First-principles data

When Y2Co3Ni (0001) in R-3m (Y termination above 3 Co) is calculated with r2SCAN meta-GGA, the E_vac − E_F is 2.30 eV.
We ran r2SCAN meta-GGA on Y5Ni2Bi (110) in I4/mcm (Y2Bi2 termination above 2 Y) and found that its E_vac − E_F is 3.20 eV.
We ran r2SCAN meta-GGA on CeRu4P12 (110) in Im-3 (a half-occupied layer of P termination above Ru2P2) and found that its E_vac − E_F is 4.77 eV.
When Ba3AlO5 (110) in I4/mcm (a half-occupied layer of O termination above Ba2Al2O4) is calculated with r2SCAN meta-GGA, the E_vac − E_F is 4.66 eV.
When Y2CoB10 (010) in Pbam (2 B termination above Y) is calculated with r2SCAN meta-GGA, the E_vac − E_F is 3.93 eV.
We ran r2SCAN meta-GGA on Bi6NbO12 (21-34) in R-3 (4 O termination above Bi6NbO4) and found that its E_vac − E_F is 5.27 eV.
We ran r2SCAN meta-GGA on the (101) surface of LaPd2Ge2 in I4/mmm (ending in half a plane of La over Pd) and found that its E_vac − E_F is 3.15 eV.
When the (101) surface of ScZr6In in P4/mmm (ending in half a plane of Zr over ZrIn) is calculated with r2SCAN meta-GGA, the E_vac − E_F is 3.44 eV.